Calculated properties

AgKTe₂ in No. 127 was studied in r2SCAN, averaged at 300 K, where its ⟨mh*⟩ equals 0.93 m₀.